Simulation summary

crystal; symmetry; case; theory; remark; result
surface reaction ZrBr4* + AlI2* → AlBrI2* + ZrBr3* on Al-terminated D0_23-ZrAl3(110); -; -; rev-vdW-DF2; further bonds break past the saddle; "Zr-Br bond length in the transition state (breaking bond) 3.49 Å; forming Br-Al bond distance at the TS 2.56 Å; rigid-slab imaginary frequency at the first-order saddle point, given as a positive number 34 cm^-1; Bader charge on the adsorbate in the transition state (net) -1.90 e; zero-point energy contribution to the forward activation barrier -0.01 eV"
amorphous InGaZnO4 with a surface OH density of 6.9 nm⁻²; -; band of the Zr-Cl stretch of Cl bonded to Zr (one mode per cell) at the reacting site after the step O-ZrCl3* + H2O → O-ZrCl2(OH)* + HCl (earlier: ZrCl4 binds at O-H and loses Cl as HCl), in-plane cell area of 1.2 nm²; DFT (PBEsol); "not checked against measurements; one small patch, and a learned potential made the glass; other bonds also changed, which the equation doesn't show; the product may have lower forms; rough, from few k-points"; total in-plane IR intensity per cell (both components added) 60 km/mol
Pt; Fm-3m; freestanding 1.13-nm-thick (111)-oriented thin film, thickness: 5 atomic layers, adsorbate: F (ordered, top side only), coverage: 7.5 atoms/nm²; r²SCAN on rescaled PBEsol geometries; -; DOS at E_F per conductor atom 2.10 states/(eV atom)
clean Rh(111) single-crystal surface; -; ordered monolayer of the phosphonic acid C12H11O3P (R-PO(OH)2 → RPO3H* + ½ H2, R = biphenyl-4-yl); optB88-vdW on rev-vdW-DF2 geometries; "not checked against measurements; a small difference, which magnifies errors"; "ΔE per added molecule (3.22 → 4.02 molecules/nm², ΔE < 0 favorable) -3.7 eV; ΔE per added molecule (4.02 → 4.60 molecules/nm², ΔE < 0 favorable) -0.7 eV"
reaction Mo(CH2CHCH2)Cp(CO)2* → Mo(CH2CHCH)Cp(CO)2* + H* on Mo(110) precovered with 4.6 NH per nm²; -; in-plane cell area 1.75 nm²; harmonic transition-state theory on RPBE//rev-vdW-DF2; "the barrier may be too high, as the path starts above the reactants' lowest state; may be too fast, as any rise to the separated fragments isn't counted"; "log10(k_f/s⁻¹) at 200 °C 2.5; log10(k_f/s⁻¹) at 300 °C 4.4; log10(k_f/s⁻¹) at 400 °C 5.8; log10 of the reactive sticking probability at 300 °C, assuming no blocking by the layer -0.2"
intermediate in the homogeneous gas-phase conversion of IrF5I and HI into IrF4I2 and HF via protolysis; -; S = 3/2, reacting bonds limited to Ir-F (old) and H-F (new); PW6B95-D3(BJ)//ωB97X-D3(BJ); "not checked against measurements; strong spin-orbit coupling is left out"; enthalpy relative to the separated reactants at 298 K -94.5 kJ mol⁻¹
BaTiO3 (perovskite, 8 f.u.) with Nd-for-Ba substitution (×2) and Ba vacancy (×1); -; lowest-energy configuration found, zero stress, space group P4mm, pseudocubic axes with a ≤ b ≤ c; DFT (PBEsol); "not checked against measurements; includes local shifts around the defects"; "average Ti polar off-centering along a 0.000 Å; b component of the average Ti polar displacement 0.000 Å; average c-axis polar displacement of titanium atoms 0.156 Å"
a free-standing (001) film of 6 cation layers cut from polar orthorhombic (Pca21) ZrO2; -; polar axis c, with 3 H2O taken up on each face per 27 Å² cell, faces named by its polarization as cut; HSE06 on r²SCAN+rVV10 geometries; "the same calculation in r2SCAN+rVV10 missed its lab check; the film left that phase as it relaxed, and what it became depends on the search; rough, as the bare film leaves this phase"; adsorption energy per H2O relative to the bare film (negative if favorable) -0.949 eV
cubic Y2O3; Ia-3; O–Ge complex (O(i)–Ge(Y)), charge +1, on the Y site with 6 O at 2.25 to 2.33 Å, atom: Ge with 5 O at 1.82 to 1.99 Å, part of the defect; PBEsol ΔSCF on r²SCAN geometries; such values missed their lab check; Ge 2p core-level binding energy shift relative to substitutional Ge on the Y site in charge state +1 0.03 eV
Al(CH3)Cl2* → Al(CH3)Cl* + Cl* on η2-CuAl(001) (Al/Cu-terminated, axis convention b < c < a); -; -; r²SCAN+rVV10//rev-vdW-DF2; this method puts whole depositions too far uphill; reaction energy with each species adsorbed separately 0.39 eV
amorphous SiO2 with 1.4 free OH per nm²; -; "etch step (*O)SiF3 + HF(g) → *OH + SiF4(g) (HF breaking the last Si-O back bond, with a neighbouring group of the surface as the proton's relay; once the site has reacted with 2 HF), at the Si that starts bonded to F at 1.56, F at 1.57, F at 1.58 and O at 1.59 Å, whose 1.59 Å bond breaks, 1.45 nm² cell"; rev-vdW-DF2//r²SCAN+rVV10; "r2SCAN+rVV10 missed its lab check on barriers; a higher saddle may lie on the way; one patch of a glass that a learned potential made; one site of one small amorphous model; the saddle covers only a later part of the step; the saddle covers only part of the step; the surface is metastable, as it has a lower form"; reverse barrier from the adsorbed products 1.68 eV
rutile SnO2; -; vanadium-on-Sn substitution, charge 0, spin 1/2, about D2h symmetry, nucleus: Sn with 6 O at 2.05 to 2.10 Å, 3.69 Å from the atom with the most spin, mean of 4 alike; r²SCAN on HSE06 geometries; the isotropic part lacks core polarization; "a_iso(¹¹⁹Sn) -23.8 MHz; axial component b of the tin-119 hyperfine tensor (A∥ = A_iso + 2b) -0.56 MHz"
gaseous SnMe(OH)2; -; name: dihydroxo(methyl)tin; binary-encounter-Bethe (BEB) theory on G0W0 levels//ωB97X-D3(BJ); not checked against measurements; "σ_ion (total, electron impact, 70 eV) 11.3 Å²; σ_ion (total, electron impact, 100 eV) 11.1 Å²; σ_ion (total, electron impact, 200 eV) 8.88 Å²; σ_ion (total, electron impact, 500 eV) 5.26 Å²; σ_ion (total, electron impact, 1000 eV) 3.20 Å²"
amorphous In-Ga-Zn oxide (In:Ga:Zn = 1:1:2); -; "Zn atom (neighbours O at 1.97, 1.99 and 2.00 Å; H at 1.58 Å; nearest metal Zn at 2.91 Å; 1.58 Å from the defect) at an O vacancy holding one H (charge -1; as H on metal; the missing O was bonded to 1 In, 1 Ga and 2 Zn; nearest metals In at 1.7 Å, Zn at 2.1 Å, Zn at 2.2 Å, Ga at 2.6 Å and Ga at 3.5 Å)"; HSE06 on r²SCAN geometries; "such values missed their lab check; a learned potential made the glass; metals trap two of the electrons, and in HSE06 such forms are almost never as stable as charge +1"; "⁶⁷Zn NMR quadrupolar coupling parameter C_Q -19.6 MHz; quadrupolar asymmetry 0.23"
clean GaP(001)-2×4 with mixed dimers; -; "reaction AsH2C(CH3)3(g) → AsHC(CH3)3* + H* (dissociative adsorption; AsHC(CH3)3 goes to the Ga atom and H to the P atom) at the two atoms of one dimer (bare Ga and bare P), in-plane supercell area of 2.36 nm²"; rev-vdW-DF2//r²SCAN+rVV10; not checked against measurements; "adsorption energy prior to reaction (negative values indicate binding) -0.76 eV; reaction energy ΔE (separated reactants → product) -1.02 eV"
R3m-structured InGaZnO4 with 7.7×10²⁰ La atoms per cubic centimeter in place of 6.25% of its Ga atoms; -; layered Ga/Zn ordering, periodically repeated neutral impurities, r2SCAN lattice of the pure host crystal, spin-orbit coupling not included; TASK on r²SCAN geometries; not checked against measurements; "theoretical host bandgap before doping 2.672 eV; theoretical HOMO–LUMO gap of the doped supercell over the sampled k-points 2.746 eV"
Ru(10-10) bearing 1.1 terrace F per nm²; -; etch step *Ru + *F → RuF(g) (the Ru is an adatom, and takes F from the terrace), surface area of 0.92 nm² per cell; RPBE//r²SCAN+rVV10; "not checked against measurements; its electronic state is in doubt; r2SCAN+rVV10's magnetism here may be an artefact; the open-shell product is less sure"; "overall reaction energy to the desorbed products 5.11 eV; energy change on desorption of the gaseous product 4.95 eV; desorption energy of the gaseous product relative to its most stable adsorbed state found 5.60 eV"
clean (0001)-oriented surface of La2O3 in the hexagonal phase; -; reaction LaCl3(CO)* + CO(g) → LaCl3(CO)2* at a top La atom (originally bonded to 6 O), surface area of 1.20 nm² per cell; r²SCAN+rVV10; "not checked against measurements; a state may be metastable; the last uptake includes an O atom's return to its site"; ΔE_rxn for the ligand-uptake step -0.04 eV
TaAl3(110) surface; I4/mmm; D0_22 structure, 16.3 Å slab relaxed in a 1×1 surface cell, cleaved between planes 1.36 Å apart, Al-terminated on one side and Ta+Al on the other, Ta+Al-terminated side, Ta atom 0.23 Å below the top atom; r2SCAN meta-GGA; -; "out-of-plane displacement Δz from the bulk site (positive outward) -0.14 Å; lateral displacement relative to the bulk-terminated position 0.00 Å; partial charge from Bader analysis -1.80 e; d_min(Ta-Al) 2.596 Å"
the gas-phase reaction Li(allyl) → Li + allyl; -; -; a collision-limit estimate on CCSD(T)//PBE0-D3(BJ); "not checked against measurements; the program warned about an electronic state"; "log10 of the upper-bound first-order rate constant (s⁻¹) in the high-pressure limit at 300 °C -2.6; log10 of the upper-bound first-order rate constant (s⁻¹) in the high-pressure limit at 400 °C 0.2"
gaseous In(NH2)(NHtBu)2; -; name: amidobis(tert-butylamido)indium; binary-encounter-Bethe (BEB) theory on Hartree-Fock orbitals with an ωB97M-V threshold; not checked against measurements; electron energy at which the ionization cross section peaks 78 eV
2H-AlN; -; Ge–C complex (GeAl–CN), charge -2, atom: Ge with 1 C at 1.96 Å and 2 N at 2.06 Å, part of the defect; r2SCAN meta-GGA; -; ground-state partial charge on germanium from Bader analysis 0.81 e
amorphous indium gallium oxide with an atomic In:Ga ratio of 1:2; -; "O atom (bonded to 1 In and 2 Ga; 3.76 Å from the defect) at an O vacancy (charge 0; the missing O was bonded to 1 In and 2 Ga; nearest metals Ga at 1.7 Å, In at 1.8 Å, Ga at 2.4 Å, Ga at 3.4 Å and Ga at 3.4 Å)"; LAK on r²SCAN geometries; "such values missed their lab check; a learned potential made the glass; it may ionize in a larger cell"; nuclear quadrupole coupling constant C_Q of ¹⁷O 4.95 MHz
uncovered (111) face of aluminum; -; "Si atom (in SiH2; bonded to 2 H, and to 2 Al of the surface) of the adsorbed product of the step SiH3* → SiH2* + H* (earlier: SiH4 dissociates at its bond to H), coverage = 0.91/nm2"; RPBE ΔSCF on r²SCAN+rVV10 geometries; "not checked against measurements; the product may have lower forms"; E_B(Si 2p3/2) + Φ(adsorbate-free surface) − E_B(Si 2p3/2 of Si bonded to 4 H in gas-phase SiH4) -4.23 eV